DFT results

[PET-MAD-S 1.6 (machine-learned potential)] Cd6Zn3HgSe2Te8 (Pm): polycrystalline shear wave velocity = 1.643 km/s, Debye temperature from elastic constants = 173.0 K